Q: What does r²SCAN+rVV10 give for GeS2 (space group Ibam, no. 72) (at a temperature of 600 K)?
A: The κ_L is 3.0 W/m-K, the lattice contribution to thermal conductivity in the isotopically pure limit is 3.1 W/m-K, the κ_L at 100 nm grain size is 2.6 W/m-K, the lattice component of thermal diffusivity is 2.0 mm²/s, the C_V/V is 1.55 MJ/(m³ K) and the heat-capacity-weighted anharmonic phonon linewidth as a percentage of frequency is 5.5.

Task: estimate the r²SCAN+U result for MgFeInO4 (space group Imma, no. 74) (at a temperature of 600 K).
Answer: κ_L,a 8.4 W/m-K, κ_lat (b axis) 9.3 W/m-K and κ_ph ∥ c 8.3 W/m-K

Task: estimate the DFT (r2SCAN) result for Y4N2Te2S (space group C2/m, no. 12) (at a temperature of 600 K).
Answer: κ_L,a 2.2 W/m-K, κ_lat (b axis) 2.7 W/m-K and κ_ph ∥ c 2.0 W/m-K

Q: What does DFT (r2SCAN) give for PbFCl-type TbOCl (at a temperature of 300 K)?
A: The κ_L,a is 7.7 W/m-K, the κ_lat (b axis) is 7.7 W/m-K and the κ_ph ∥ c is 1.6 W/m-K.

Task: estimate the r²SCAN+rVV10 result for Mg2Ga2Te2S3 (space group P-3m1, no. 164) (at a temperature of 300 K).
Answer: κ_L 3.8 W/m-K, lattice contribution to thermal conductivity in the isotopically pure limit 3.9 W/m-K, κ_L at 100 nm grain size 2.7 W/m-K, lattice component of thermal diffusivity 2.4 mm²/s, C_V/V 1.60 MJ/(m³ K) and heat-capacity-weighted anharmonic phonon linewidth as a percentage of frequency 3.5

Q: What does DFT (r2SCAN) give for ZnPdScO4 (space group C2/c, no. 15) (at a temperature of 300 K)?
A: The κ_L,a is 22 W/m-K, the κ_lat (b axis) is 20 W/m-K and the κ_ph ∥ c is 20 W/m-K.

Q: What does r²SCAN+rVV10 give for ZrSiTe4 (space group Cmc2_1, no. 36) (at a temperature of 600 K)?
A: The κ_L,a is 4.2 W/m-K, the κ_lat (b axis) is 0.60 W/m-K and the κ_ph ∥ c is 1.5 W/m-K.

Task: estimate the r²SCAN+rVV10 result for BiGaAlSe4 (space group P4/nnc, no. 126) (at a temperature of 600 K).
Answer: κ_L 1.6 W/m-K, lattice contribution to thermal conductivity in the isotopically pure limit 1.6 W/m-K, κ_L at 100 nm grain size 1.1 W/m-K, lattice component of thermal diffusivity 1.0 mm²/s, C_V/V 1.51 MJ/(m³ K) and heat-capacity-weighted anharmonic phonon linewidth as a percentage of frequency 2.7

Task: estimate the r²SCAN+rVV10 result for Sr4SeS3 (space group P4/mmm, no. 123) (at a temperature of 300 K).
Answer: κ_L 9.0 W/m-K, lattice contribution to thermal conductivity in the isotopically pure limit 9.1 W/m-K, κ_L at 100 nm grain size 5.2 W/m-K, lattice component of thermal diffusivity 6.4 mm²/s, C_V/V 1.41 MJ/(m³ K) and heat-capacity-weighted anharmonic phonon linewidth as a percentage of frequency 1.1

Q: What does r²SCAN+rVV10 give for CmHBr2 (space group P63/mmc) (at 300 K)?
A: The κ_L is 8.1 W/m-K, the lattice contribution to thermal conductivity in the isotopically pure limit is 8.2 W/m-K, the κ_L at 100 nm grain size is 5.1 W/m-K, the lattice component of thermal diffusivity is 5.8 mm²/s, the C_V/V is 1.39 MJ/(m³ K) and the heat-capacity-weighted anharmonic phonon linewidth as a percentage of frequency is 1.1.

Task: estimate the DFT (r2SCAN) result for SmPS (space group Pnma) (at 300 K).
Answer: κ_L,a 6.5 W/m-K, κ_lat (b axis) 8.3 W/m-K and κ_ph ∥ c 3.3 W/m-K

Q: What does r²SCAN+rVV10 give for BiScSe3 (space group P2_1/m, no. 11) (at a temperature of 300 K)?
A: The κ_L is 2.0 W/m-K, the lattice contribution to thermal conductivity in the isotopically pure limit is 2.0 W/m-K, the κ_L at 100 nm grain size is 1.3 W/m-K, the lattice component of thermal diffusivity is 1.4 mm²/s, the C_V/V is 1.45 MJ/(m³ K) and the heat-capacity-weighted anharmonic phonon linewidth as a percentage of frequency is 2.6.

Task: estimate the r²SCAN+rVV10 result for Ca6Se5 (space group C2/m) (at 600 K).
Answer: κ_L 3.4 W/m-K, lattice contribution to thermal conductivity in the isotopically pure limit 3.5 W/m-K, κ_L at 100 nm grain size 2.5 W/m-K, lattice component of thermal diffusivity 2.3 mm²/s, C_V/V 1.48 MJ/(m³ K) and heat-capacity-weighted anharmonic phonon linewidth as a percentage of frequency 2.3

Q: What does DFT (r2SCAN) give for Gd3InO6 (space group Cmc2_1, no. 36) (at a temperature of 300 K)?
A: The κ_L,a is 3.5 W/m-K, the κ_lat (b axis) is 3.8 W/m-K and the κ_ph ∥ c is 5.2 W/m-K.

Task: estimate the DFT (r2SCAN) result for LuBi2O4Br (space group P4/mmm) (at 300 K).
Answer: κ_L,a 8.4 W/m-K, κ_lat (b axis) 8.4 W/m-K and κ_ph ∥ c 1.3 W/m-K

Task: estimate the r²SCAN+rVV10 result for Cd5Se4S (space group P3m1, no. 156) (at a temperature of 300 K).
Answer: κ_L 4.3 W/m-K, lattice contribution to thermal conductivity in the isotopically pure limit 4.4 W/m-K, κ_L at 100 nm grain size 2.4 W/m-K, lattice component of thermal diffusivity 3.0 mm²/s, C_V/V 1.43 MJ/(m³ K) and heat-capacity-weighted anharmonic phonon linewidth as a percentage of frequency 2.4